crystal & space group & observed & theory & result \\
\hline
Cs$_2$CoAuI$_6$ & Fmmm & - & r2SCAN+U+rVV10 & E$_{hull}$ 74 meV atom⁻¹; volumetric mass density 5.44 g/cm³; heat of formation with spin-orbit effects included -0.779 eV/atom \\
CeTl2Sn & P4/mmm & - & DFT-r2SCAN & Ce-projected spin moment magnitude from a calculation with spin-orbit coupling 1.01 μ_B \\
Rb$_3$HgPd$_2$F$_9$ & P$\bar{3}$m1 & - & DFT-r2SCAN & electron effective mass m* 1.20 m₀ \\
C40 VSi$_2$ & - & formation enthalpy = -30 kcal/mol (298 K) & DFT-r2SCAN & enthalpy of formation -0.47 eV/atom \\
Y$_2$NbRh$_5$Ga$_2$ & P4/mbm & - & DFT-r2SCAN & 400–700 nm absorption cross section per volume of a sphere in water in the small-particle limit 14 μm²/μm³; 700–1350 nm absorption cross section per volume of a sphere in water in the small-particle limit 4.8 μm²/μm³ \\
Cu5Au5Zn2 & C2/m & - & DFT-r2SCAN & mean Bader atomic volume of copper 11.6 Å³; mean Bader atomic volume of gold 18.5 Å³; mean Bader atomic volume of zinc 11.3 Å³ \\
MgMnV$_4$O$_{12}$ & P1 & - & r2SCAN+U & average volume per atom 10.7 A^3/atom \\
SrPtRhO6 & P312 & - & DFT-r2SCAN & average volume per atom 13.9 A^3/atom \\
Y$_2$PtCu$_3$Ga$_4$ & P$\bar{4}$m2 & - & DFT-r2SCAN & hyperbolic spectral bandwidth Δ(ħω) 0.00 eV; interband ε$_2$ averaged over 800–2500 nm 35 \\
YZrCu$_6$ & Pmm2 & - & DFT-r2SCAN & enthalpy of formation -0.13 eV/atom \\
La2OsO5 & I4/m & - & DFT-r2SCAN & electron effective mass m$_n$* (density of states) 4.6 m₀; electron effective density of states (Nc) at 300 K 2.5e+20 per cm³; splitting between the lowest CB and the next like-spin CB 0.31 eV; hole mass 8.1 m₀; m$_{dh}$* 10 m₀; N$_v$ at 300 K 8.1e+20 per cm³ \\
V$_2$P$_2$O$_7$ & C2/m & - & r2SCAN+U & nearest-neighbour P–O distance 1.52 Å; nearest-neighbour V–O distance 2.11 Å \\